Calculated properties

CuMnCe2Si4 (Amm2) by PET-OMat-S (machine-learned potential) -> isotropic shear modulus μ (Hill approximation) 49.63 GPa, Young's modulus (Voigt–Reuss–Hill average) 127.4 GPa, ν (Hill average) 0.283, longitudinal wave velocity of the polycrystalline aggregate 5.215 km s⁻¹, vt (polycrystal) 2.869 km s⁻¹, θD from elastic constants 366.0 K
MnKAs (P4/nmm), at p = 4.5 GPa by PET-OMat-S (machine-learned potential) (remark: doubtful: it relaxed to a cell whose proportions differ from the given one's by over 8%) -> isotropic shear modulus μ (Hill approximation) 21.78 GPa, Young's modulus (Voigt–Reuss–Hill average) 56.97 GPa, C11 93.08 GPa, C12 31.56 GPa, C13 36.58 GPa, C33 58.76 GPa
CoWGe (Pnma) by PET-OMat-S (machine-learned potential) -> isotropic shear modulus μ (Hill approximation) 87.59 GPa, Young's modulus (Voigt–Reuss–Hill average) 233.2 GPa, ν (Hill average) 0.331, longitudinal wave velocity of the polycrystalline aggregate 5.172 km s⁻¹, vt (polycrystal) 2.598 km s⁻¹, θD from elastic constants 364.7 K
SnSbO4 (I-4m2) by MACE-MPA-0 (machine-learned potential) -> isotropic shear modulus μ (Hill approximation) 29.39 GPa, Young's modulus (Voigt–Reuss–Hill average) 81.84 GPa, C11 224.5 GPa, C12 62.49 GPa, C13 101.4 GPa, C33 161.2 GPa
Cd2IrSr2 (C2/m) by MACE-MPA-0 (machine-learned potential) -> isotropic shear modulus μ (Hill approximation) 15.51 GPa, Young's modulus (Voigt–Reuss–Hill average) 40.48 GPa, ν (Hill average) 0.305, longitudinal wave velocity of the polycrystalline aggregate 2.858 km s⁻¹, vt (polycrystal) 1.515 km s⁻¹, θD from elastic constants 163.9 K
AuCa2O2I (R-3m) by MACE-MPA-0 (machine-learned potential) -> isotropic shear modulus μ (Hill approximation) 22.02 GPa, Young's modulus (Voigt–Reuss–Hill average) 58.47 GPa, C11 90.74 GPa, C12 46.28 GPa, C13 31.85 GPa, C33 106.5 GPa
Hg6S2SeTe3 (P3m1) by SevenNet-l3i5 (machine-learned potential) -> isotropic shear modulus μ (Hill approximation) 9.19 GPa, Young's modulus (Voigt–Reuss–Hill average) 25.41 GPa, C11 49.46 GPa, C12 33.54 GPa, C13 24.93 GPa, C33 58.62 GPa
Pb2V (Fddd) by SevenNet-l3i5 (machine-learned potential) -> isotropic shear modulus μ (Hill approximation) 29.12 GPa, Young's modulus (Voigt–Reuss–Hill average) 76.99 GPa, ν (Hill average) 0.322, longitudinal wave velocity of the polycrystalline aggregate 3.116 km s⁻¹, vt (polycrystal) 1.597 km s⁻¹, θD from elastic constants 188.5 K
RuCo4Al5 (Cmmm) by MACE-MPA-0 (machine-learned potential) -> isotropic shear modulus μ (Hill approximation) 117.2 GPa, Young's modulus (Voigt–Reuss–Hill average) 291.5 GPa, ν (Hill average) 0.244, longitudinal wave velocity of the polycrystalline aggregate 7.296 km s⁻¹, vt (polycrystal) 4.245 km s⁻¹, θD from elastic constants 611.6 K
V2MgCaO7 (C2) by PET-OMAD-S (machine-learned potential) -> isotropic shear modulus μ (Hill approximation) 29.92 GPa, Young's modulus (Voigt–Reuss–Hill average) 80.10 GPa, ν (Hill average) 0.339, longitudinal wave velocity of the polycrystalline aggregate 6.198 km s⁻¹, vt (polycrystal) 3.062 km s⁻¹, θD from elastic constants 433.4 K
ZnFe2Sc2 (Immm) by PET-OMat-S (machine-learned potential) -> isotropic shear modulus μ (Hill approximation) 34.36 GPa, Young's modulus (Voigt–Reuss–Hill average) 91.78 GPa, ν (Hill average) 0.336, longitudinal wave velocity of the polycrystalline aggregate 5.006 km s⁻¹, vt (polycrystal) 2.491 km s⁻¹, θD from elastic constants 330.2 K
NbMn8Co3 (P3m1) by SevenNet-l3i5 (machine-learned potential) -> isotropic shear modulus μ (Hill approximation) 61.44 GPa, Young's modulus (Voigt–Reuss–Hill average) 164.6 GPa, C11 274.9 GPa, C12 152.9 GPa, C13 98.95 GPa, C33 288.8 GPa
Mg4S2SeTe (I-42m) by PET-MAD-S 1.6 (machine-learned potential) -> isotropic shear modulus μ (Hill approximation) 18.77 GPa, Young's modulus (Voigt–Reuss–Hill average) 49.89 GPa, C11 63.98 GPa, C12 41.48 GPa, C13 41.48 GPa, C33 61.69 GPa
H4SnNBr3 (R3) by MACE-MPA-0 (machine-learned potential) -> isotropic shear modulus μ (Hill approximation) 3.73 GPa, Young's modulus (Voigt–Reuss–Hill average) 10.01 GPa, C11 21.42 GPa, C12 12.92 GPa, C13 7.26 GPa, C33 9.82 GPa
Mn17La2 (R-3m) by PET-OMat-S (machine-learned potential) -> isotropic shear modulus μ (Hill approximation) 61.06 GPa, Young's modulus (Voigt–Reuss–Hill average) 154.2 GPa, C11 199.3 GPa, C12 70.93 GPa, C13 67.14 GPa, C33 168.5 GPa
Mn6S3SeTe2 (Cm) by PET-OMat-S (machine-learned potential) -> isotropic shear modulus μ (Hill approximation) 11.99 GPa, Young's modulus (Voigt–Reuss–Hill average) 32.65 GPa, ν (Hill average) 0.361, longitudinal wave velocity of the polycrystalline aggregate 3.682 km s⁻¹, vt (polycrystal) 1.716 km s⁻¹, θD from elastic constants 194.6 K
NaLiWO4 (I-4) by PET-OMat-S (machine-learned potential) -> isotropic shear modulus μ (Hill approximation) 9.52 GPa, Young's modulus (Voigt–Reuss–Hill average) 25.65 GPa, C11 37.52 GPa, C12 21.09 GPa, C13 24.87 GPa, C33 34.31 GPa
GaLi5Mn2 (Pbam) by PET-OMat-S (machine-learned potential) -> isotropic shear modulus μ (Hill approximation) 14.50 GPa, Young's modulus (Voigt–Reuss–Hill average) 36.84 GPa, ν (Hill average) 0.270, longitudinal wave velocity of the polycrystalline aggregate 4.095 km s⁻¹, vt (polycrystal) 2.297 km s⁻¹, θD from elastic constants 300.9 K
calcium bromide (Pnma) by CHGNet 0.3.0+D3(BJ) (machine-learned potential) (remark: doubtful: it relaxed to a cell whose proportions differ from the given one's by over 8%) -> isotropic shear modulus μ (Hill approximation) 3.96 GPa, Young's modulus (Voigt–Reuss–Hill average) 10.96 GPa, ν (Hill average) 0.385, longitudinal wave velocity of the polycrystalline aggregate 2.503 km s⁻¹, vt (polycrystal) 1.081 km s⁻¹, θD from elastic constants 113.7 K
Os2B3 (P63/mmc) by MACE-MPA-0 (machine-learned potential) -> isotropic shear modulus μ (Hill approximation) 154.8 GPa, Young's modulus (Voigt–Reuss–Hill average) 399.0 GPa, C11 482.0 GPa, C12 218.6 GPa, C13 206.0 GPa, C33 620.5 GPa
Rb2LiGaF6 (Fm-3m) by PET-MAD-S 1.6 (machine-learned potential) -> isotropic shear modulus μ (Hill approximation) 20.28 GPa, Young's modulus (Voigt–Reuss–Hill average) 53.51 GPa, C11 58.22 GPa, C12 45.05 GPa, C44 41.08 GPa, ν (Hill average) 0.320
Na2SnMoN4 (I-4) by PET-OMat-S (machine-learned potential) -> isotropic shear modulus μ (Hill approximation) 34.55 GPa, Young's modulus (Voigt–Reuss–Hill average) 88.60 GPa, C11 112.3 GPa, C12 33.82 GPa, C13 57.16 GPa, C33 89.95 GPa
Rb2CdPbTe4 (I-42m), on the lattice of Rb2CdGeTe4 by DFT (r2SCAN) -> isotropic shear modulus μ (Hill approximation) 10.93 GPa, Young's modulus (Voigt–Reuss–Hill average) 27.89 GPa, C11 34.41 GPa, C12 13.13 GPa, C13 11.38 GPa
B5P2AsSb2 (R3m) by PET-MAD-S 1.6 (machine-learned potential) -> isotropic shear modulus μ (Hill approximation) 109.1 GPa, Young's modulus (Voigt–Reuss–Hill average) 257.0 GPa, C11 286.1 GPa, C12 63.59 GPa, C13 40.94 GPa, C33 332.6 GPa
Al2Co2Ir2MnHf (P-4m2) by MACE-MPA-0 (machine-learned potential) -> isotropic shear modulus μ (Hill approximation) 77.37 GPa, Young's modulus (Voigt–Reuss–Hill average) 205.2 GPa, C11 325.5 GPa, C12 87.63 GPa, C13 177.3 GPa, C33 232.1 GPa
C20H8Br2Mn2O8S2 (P-1) by rVV10 -> isotropic shear modulus μ (Hill approximation) 5.67 GPa, Young's modulus (Voigt–Reuss–Hill average) 14.95 GPa, ν (Hill average) 0.320
Ni7CoSi2Ge2 (Pm) by PET-OMat-S (machine-learned potential) -> isotropic shear modulus μ (Hill approximation) 61.51 GPa, Young's modulus (Voigt–Reuss–Hill average) 165.9 GPa, ν (Hill average) 0.349, longitudinal wave velocity of the polycrystalline aggregate 5.705 km s⁻¹, vt (polycrystal) 2.748 km s⁻¹, θD from elastic constants 408.6 K
ZrAgZn (P-62m) by PET-MAD-S 1.6 (machine-learned potential) -> isotropic shear modulus μ (Hill approximation) 33.76 GPa, Young's modulus (Voigt–Reuss–Hill average) 91.83 GPa, C11 147.4 GPa, C12 76.06 GPa, C13 99.52 GPa, C33 141.6 GPa
AlNb8 (C2/m) by SevenNet-0 (machine-learned potential) -> isotropic shear modulus μ (Hill approximation) 8.30 GPa, Young's modulus (Voigt–Reuss–Hill average) 24.48 GPa, ν (Hill average) 0.474, longitudinal wave velocity of the polycrystalline aggregate 4.651 km s⁻¹, vt (polycrystal) 1.026 km s⁻¹, θD from elastic constants 133.1 K
SnSiO4 (Cmmm) by MACE-MPA-0 (machine-learned potential) -> isotropic shear modulus μ (Hill approximation) 129.7 GPa, Young's modulus (Voigt–Reuss–Hill average) 326.8 GPa, ν (Hill average) 0.260, longitudinal wave velocity of the polycrystalline aggregate 8.365 km s⁻¹, vt (polycrystal) 4.765 km s⁻¹, θD from elastic constants 726.8 K
TaRuPd4 (F-43m), on the lattice of TaRuNi4 by SevenNet-0 (machine-learned potential) -> isotropic shear modulus μ (Hill approximation) 66.04 GPa, Young's modulus (Voigt–Reuss–Hill average) 191.3 GPa, C11 746.5 GPa, C12 551.9 GPa, C44 50.71 GPa, ν (Hill average) 0.448
NiPtSi4 (P21212), on the lattice of NiPtGe4 by MACE-MPA-0 (machine-learned potential) -> isotropic shear modulus μ (Hill approximation) 48.21 GPa, Young's modulus (Voigt–Reuss–Hill average) 120.8 GPa, ν (Hill average) 0.253, longitudinal wave velocity of the polycrystalline aggregate 4.956 km s⁻¹, vt (polycrystal) 2.850 km s⁻¹, θD from elastic constants 366.0 K